Computed values

Crystal; Method; VBM of the film relative to the substrate [eV]; CBM of the film relative to the substrate [eV]
CuInS₂ (110)/LuNiSb (110) heterostructure; r2SCAN+rVV10 with HSE06 band edges; -0.952; -0.108